DFT results

## LaYZn2As2O2 (P2_1/m, #11), 2/2 superlattice
DFT (r2SCAN) results
D_calc: 6.172 g/cm3
mean NN distance: 2.400 angstrom
unit-cell edge length a: 8.032 angstrom
unit-cell edge length b: 4.019 angstrom
c: 9.007 angstrom
conventional unit-cell parameter β: 90.19 °

## Cs2BiSbTe4 (Pm), 1 + 1 superlattice
hybrid DFT (HSE06) results
volume per atom: 40.2 Å3/atom